Calculated properties

chalcopyrite Ga$_{0.5}$Al$_{0.5}$P, negative charge carriers (e⁻); HSE06 + SOC; S (900 K, doping 1e+18 cm⁻³): -635 μV K⁻¹; S (900 K, doping 1e+19 cm⁻³): -438 μV K⁻¹; S (900 K, doping 1e+20 cm⁻³): -247 μV K⁻¹; S (900 K, doping 1e+21 cm⁻³): -100 μV K⁻¹